Q: What does HSE06 give for an added Ti atom (bonded to 6 O at 1.79 to 2.22 Å; 2.4 Å into the amorphous InGa3Zn2O8 from the interface) at Ti on Ga's site with added H (charge +2; 2.7 Å into the amorphous InGa3Zn2O8 from the interface) in a stack of non-crystalline HfO2 layer over a non-crystalline InGa3Zn2O8 underlayer (remark: one small model of the interface; includes a wider rearrangement of the stack)?
A: The intrinsic-atomic-orbital (IAO) charge of Ti (ground state) is 1.56 e.